At the revTPSS level, NbW$_2$ in I4/mmm, #139 shows a near-Fermi-level density of states (DOS, window half-width ≈ 0.2 eV) of 0.388 states/eV per atom and an average Fermi velocity of 8.116 10⁵ m/s.
According to LDA, Pb2ZnSeTe2 in I4mm (remark: doubtful) has a near-Fermi-level density of states (DOS, window half-width ≈ 0.2 eV) of 0.103 states/eV per atom.
According to revPBE+D3(BJ), Cd$_3$PBi in P3m1, #156 (at 2 GPa) has a near-Fermi-level density of states (DOS, window half-width ≈ 0.2 eV) of 0.302 states/eV per atom.
According to GGA-PBEsol, RuNiAl$_2$ in P4/mmm, #123 ((001) in-plane biaxial strain of -3%) has a near-Fermi-level density of states (DOS, window half-width ≈ 0.2 eV) of 0.354 states/eV per atom, an average Fermi velocity of 5.426 10⁵ m/s, an E$_{strain}$ of 25.64 meV/atom and an average of the two in-plane principal stresses (tension taken as positive) of -10.98 GPa.
According to GGA-PBE, Ru$_2$PtCuAl in I4mm, #107 has a near-Fermi-level density of states (DOS, window half-width ≈ 0.2 eV) of 1.082 states/eV per atom.
At the GGA-PBE level, Co$_2$Pt$_2$SiGe in P-6m2, #187 (at 4 GPa) shows a near-Fermi-level density of states (DOS, window half-width ≈ 0.2 eV) of 0.596 states/eV per atom.
At the rSCAN level, CoNiIn in P3m1, #156 shows a near-Fermi-level density of states (DOS, window half-width ≈ 0.2 eV) of 0.658 states/eV per atom, a spin polarization around the Fermi energy of -42.33 % and a maximum spin magnetic moment on a single atom of 1.459 μB.
According to TPSS, Sr$_2$TiNbO$_6$ in P4/mmm, #123 (uniaxially strained by +2.4% along [001]) has a near-Fermi-level density of states (DOS, window half-width ≈ 0.2 eV) of 0.194 states/eV per atom.